DFT results

PET-MAD (a learned potential) gives a Σ17(334) grain boundary in Mo with B in hole 1 a mean segregation energy ΔE_seg per point defect of -2.24 eV, a grain boundary energy of 0.562 J/m^2 and a grain boundary excess volume of 0.375 Å.
r2SCAN (relaxing) gives a Σ5(310) grain boundary in iridium with silicon replacing the host atom at the small-volume site a mean segregation energy ΔE_seg per point defect of 0.0177 eV, a grain boundary excess volume of 0.935 Å and a RA of 0.9607 fΩ m².
PET-MAD (a learned potential, grain ang: 16, relaxed ang: 12) gives a Σ3(112) grain boundary in Mo with O in hole 1 and O in hole 2 and S for its tight atom, in a 2-fold cell a mean segregation energy ΔE_seg per point defect of -1.54 eV, a grain boundary energy of -2.44 J/m^2 and a grain boundary excess volume of 1.03 Å.
PET-MAD (a learned potential) predicts that the Mo Σ9(221) grain boundary with a vacancy at the loose site has a mean segregation energy ΔE_seg per point defect of -0.0949 eV, a grain boundary energy of 3.38 J/m^2 and a grain boundary excess volume of 0.737 Å.
PET-MAD (a learned potential) predicts that a (21-30) grain boundary in ruthenium with carbon replacing the host atom at the more open site has a mean segregation energy ΔE_seg per point defect of 1.42 eV, a grain boundary energy of 2.25 J/m^2 and a grain boundary excess volume of 0.727 Å.
PET-MAD (a learned potential) predicts that a Σ13(510) grain boundary in Cu with C in hole 1 and C for its roomy atom, in a 2-fold cell has a mean segregation energy ΔE_seg per point defect of -0.77 eV, a grain boundary energy of 0.551 J/m^2 and a grain boundary excess volume of 0.501 Å.
PET-MAD (a learned potential) gives a Σ17(530) grain boundary in Mo, second form, with C in hole 1 a mean segregation energy ΔE_seg per point defect of -2.13 eV, a grain boundary energy of 0.776 J/m^2 and a grain boundary excess volume of 0.276 Å.
r2SCAN (relaxing) gives the Cu Σ5(310) GB with interstitial C (site 1) and S substituting for Cu at the small-volume site a mean segregation energy ΔE_seg per point defect of -0.753 eV, a grain boundary energy of -0.234 J/m^2 and a grain boundary excess volume of 1.29 Å.
PET-MAD (a learned potential) predicts that the Cu Σ17(410) GB with interstitial S at site 1 and substitutional O at the small-volume site has a mean segregation energy ΔE_seg per point defect of -1.02 eV, a grain boundary energy of -0.281 J/m^2 and a grain boundary excess volume of 1.41 Å.
PET-MAD (a learned potential) gives the Ru (20-21) GB with S interstitials at sites 1 and 2 a mean segregation energy ΔE_seg per point defect of -0.654 eV, a grain boundary energy of -0.0512 J/m^2 and a grain boundary excess volume of 1.15 Å.
r2SCAN meta-GGA gives a (10-11) GB in Ru with O occupying interstitial sites 2 and 3 and substituting for Ru at the compressed site (4× supercell) a mean segregation energy ΔE_seg per point defect of -0.998 eV, a grain boundary energy of -0.338 J/m^2, a grain boundary excess volume of 0.465 Å and a RA of 0.6378 fΩ m².
r2SCAN (relaxing) predicts that a Σ = 9 (114) CSL boundary in copper with the atom at the expanded site replaced by sulfur has a mean segregation energy ΔE_seg per point defect of -0.285 eV, a grain boundary energy of 0.543 J/m^2 and a grain boundary excess volume of 0.882 Å.